First-principles data

[r2SCAN with a full core hole] amorphous InGaZnO₄, O atom (neighbours Ga at 1.84 Å (which has 4 O), Ga at 1.89 Å (5 O), In at 2.14 Å (6 O)), quenched, defect-free, sample ID 7, 1 eV broadening applied, energy calibrant: measured ZnO peak (remark: such values missed their lab check; a learned potential made the glass): E_onset (O K-edge, σ = 0.25 Mb) = 532.68 eV, spectral centroid Ec of the oxygen K-edge absorption in the range 528 to 548 eV = 538.59 eV, location of the 1st of 3 maxima in the O K-edge absorption cross-section = 535.5 eV, energy of the 2nd of 3 maxima in the oxygen K-edge X-ray absorption spectrum = 538.2 eV, energy of the 3rd of 3 absorption maxima at the oxygen K edge = 541.6 eV